formula, case, method, remark, result
clean silicon (001) surface with a 2×1 reconstruction, "reaction C2H4(g) → C2H4* (addition to dangling bonds; one C atom bonds to each site) at neighbouring atoms of two dimers in one row (bare Si and bare Si), cell cross-section 2.36 nm² parallel to the surface", transition-state theory on rev-vdW-DF2//r²SCAN+rVV10, "r2SCAN+rVV10 missed its lab check on barriers; a state with two lone dangling bonds may have a lower, spin-polarized form", "log10 k (s⁻¹) for barrier crossing from the adsorbed state, 1000 °C 12.1"
α-cristobalite SiO₂(101) with 4.9 single Si-OH groups per nm², "reaction O-SiH2(NHtBu)* + NH3 → O-SiH2(NH2)* + tBuNH2 (co-reactant's ligand exchange; following O-H* + SiH2(NHtBu)2 → O-SiH2(NHtBu)* + tBuNH2; the grafted Si is bonded to one O of the surface), cell cross-section 1.63 nm² parallel to the surface", transition-state theory on HSE06-D3(BJ)//r²SCAN+rVV10, r2SCAN+rVV10 missed its lab check on barriers; a higher saddle may lie on the way; a lower path may exist; the products lie above the transition state, "log10 k (s⁻¹) for barrier crossing from the adsorbed state, 300 °C 3.5; log10 k (s⁻¹) for barrier crossing from the adsorbed state, 400 °C 4.7"
otherwise H-covered Si(001)-2×1 with unrebonded SB steps, "reaction Br* + H* → HBr(g) (recombinative desorption) at two neighbouring atoms of a step's edge (Ge-Br and Ge-H), 4.73 nm² cell", transition-state theory on r²SCAN+rVV10, "this method missed its lab check on barriers; a spin crossing wasn't calculated; a state with two lone dangling bonds may have a lower, spin-polarized form; the products lie above the transition state; the saddle may be that of another motion", log10 of the rate constant in s⁻¹ at 400 °C -4.5; log10 of the rate constant in s⁻¹ at 600 °C -0.4; log10 of the rate constant in s⁻¹ at 800 °C 2.1; log10 of the rate constant in s⁻¹ at 1000 °C 3.9